First-principles data

RPBE-D3//r2SCAN+rVV10 gives BF3 adsorbed on fluorinated monoclinic HfO2(001), with 7.6 bridging F per nm² (coverage 0.95 per nm², intact) (remark: not checked against measurements; one of several forms of this termination; the surface is metastable, as it has a lower form) an E_ads (negative for stable adsorption) of -0.69 eV.

ωB97M-V//r2SCAN+rVV10 gives HBr adsorbed on the hydroxylated monoclinic ZrO2 (-111) surface (4.5 bridging OH/nm²) (coverage 0.75 per nm², intact) (remark: not checked against measurements; at best metastable, as a reacted form is lower in r2SCAN+rVV10) an E_ads (negative for stable adsorption) of -0.46 eV.

rev-vdW-DF2//r2SCAN+rVV10 gives NMe3 adsorbed on bare Si(100), with buckled dimers (p(2×2)) (coverage 0.85 per nm², intact) (remark: the same calculation in r2SCAN+rVV10 missed its lab check) an E_ads (negative for stable adsorption) of -1.69 eV.

ωB97M-V//r2SCAN+rVV10 gives CO2 adsorbed on amorphous Si3N4 with 4.3 NH2 and 4.3 NH per nm² (coverage 0.86 per nm², intact) (remark: not checked against measurements; one small patch, and a learned potential made the glass; the surface is metastable, as it has a lower form; at best metastable, as a reacted form is lower in r2SCAN+rVV10) an E_ads (negative for stable adsorption) of -0.48 eV.

ωB97M-V//r2SCAN+rVV10 predicts that AlEt3 adsorbed on Ge(100)-(2×1), with one H on each dimer atom (coverage 0.78 per nm², intact) (remark: not checked against measurements; counts from the monomer, though the vapour can be largely dimers) has an E_ads (negative for stable adsorption) of -0.81 eV.

RPBE-D3//r2SCAN+rVV10 predicts that CH3 adsorbed on the α-cristobalite SiO2 (101) surface with 2.4 OSiMe3 nm⁻² and 2.4 OH nm⁻² (coverage 0.61 per nm², intact) (remark: not checked against measurements; distant slab atoms move, so it may depend on the cell's size; one of several forms of this termination; at best metastable, as a reacted form is lower in r2SCAN+rVV10) has an E_ads (negative for stable adsorption) of -0.23 eV.

RPBE-D3//r2SCAN+rVV10 gives Si(nPr)Cl3 adsorbed on bare Cu2O(111) (coverage 0.81 per nm², intact) (remark: not checked against measurements; at best metastable, as a reacted form is lower in r2SCAN+rVV10) an E_ads (negative for stable adsorption) of -1.15 eV.

rev-vdW-DF2 gives CoCp2 adsorbed on bare Ir(111) (coverage 0.98 per nm², intact) (remark: the same calculation in r2SCAN+rVV10 missed its lab check; partly dissociated, with a bond stretched by over 18%) an E_ads (negative for stable adsorption) of -2.51 eV.